optB88-vdW on rev-vdW-DF2 geometries gives an ordered monolayer of the amine C12H27N (R-NH2 → RNH2*, R = dodecyl) on Mo(110) (clean surface) (3.58 molecules per nm², 1 per cell) (remark: not checked against measurements; noisy by about 0.05 eV) a bare-substrate work function of 4.85 eV. BEEF-vdW on rev-vdW-DF2 geometries gives an ordered monolayer of the phosphonic acid C8H19O3P (R-PO(OH)2 → RPO3H* + ½ H2, R = octyl) on Cu(100) (clean surface) (5.26 molecules per nm², 2 per cell) (remark: not checked against measurements) a bare-substrate work function of 4.74 eV.